Simulation summary

1. FrPaO3 (Pm-3m): r2SCAN ⟨q_Bader⟩(Fr) 0.84 e, ⟨q_Bader⟩(Pa) 2.94 e, ⟨q_Bader⟩(O) -1.26 e
2. monoclinic Mg17AgZn11 (No. 8): r2SCAN ⟨q_Bader⟩(Mg) 1.41 e, ⟨q_Bader⟩(Ag) -2.51 e, ⟨q_Bader⟩(Zn) -1.95 e
3. orthorhombic SrCaPdCu (No. 38): r2SCAN ⟨q_Bader⟩(Sr) 1.27 e, ⟨q_Bader⟩(Ca) 1.32 e, ⟨q_Bader⟩(Pd) -1.55 e, ⟨q_Bader⟩(Cu) -1.04 e
4. trigonal Cd2MnTe3 (No. 156): r2SCAN+rVV10 ⟨q_Bader⟩(Cd) 0.60 e, ⟨q_Bader⟩(Mn) 0.98 e, ⟨q_Bader⟩(Te) -0.73 e
5. Tl2AsHS4 (P1): r2SCAN+rVV10 ⟨q_Bader⟩(Tl) 0.63 e, ⟨q_Bader⟩(As) 1.14 e, ⟨q_Bader⟩(H) 0.07 e, ⟨q_Bader⟩(S) -0.62 e
6. rhombohedral Ca2Mg3Al (No. 166): r2SCAN ⟨q_Bader⟩(Ca) 1.26 e, ⟨q_Bader⟩(Al) -2.73 e
7. YAgF4 (P4/mmm): r2SCAN ⟨q_Bader⟩(Ag) 0.81 e, ⟨q_Bader⟩(Y) 2.42 e, ⟨q_Bader⟩(F) -0.81 e
8. cubic HgAl2S4 (No. 227): r2SCAN ⟨q_Bader⟩(Hg) 0.61 e, ⟨q_Bader⟩(Al) 2.36 e, ⟨q_Bader⟩(S) -1.33 e
9. monoclinic Mn2PtAu4 (No. 12): r2SCAN ⟨q_Bader⟩(Mn) 1.06 e, ⟨q_Bader⟩(Pt) -0.54 e, ⟨q_Bader⟩(Au) -0.40 e
10. monoclinic Sn6Sb2AsTe3 (No. 12): r2SCAN+rVV10 ⟨q_Bader⟩(Sn) 0.57 e, ⟨q_Bader⟩(Sb) -0.45 e, ⟨q_Bader⟩(As) -0.82 e, ⟨q_Bader⟩(Te) -0.57 e
11. monoclinic ZrTi4Rh (No. 12): r2SCAN ⟨q_Bader⟩(Zr) 0.80 e, ⟨q_Bader⟩(Ti) 0.44 e, ⟨q_Bader⟩(Rh) -2.57 e
12. tetragonal Zr3Ni12Ga (No. 123): r2SCAN ⟨q_Bader⟩(Zr) 1.57 e, ⟨q_Bader⟩(Ni) -0.43 e, ⟨q_Bader⟩(Ga) 0.43 e